Calculated properties

We ran TASK on substitutional Zn on an Si site near the amorphous SiO₂/amorphous InGaZnO₄ interface (site in the amorphous SiO₂ film, 2.3 Å off interface 1, CN = 4 (O)) (remark: one site in one model; shallow levels aren't counted; includes a wider rearrangement of the stack) and found that its stable charge state at the VBM of amorphous InGaZnO₄ is 2 e and its stable defect charge for the Fermi level at the bottom of the conduction band of amorphous InGaZnO₄ is -2 e.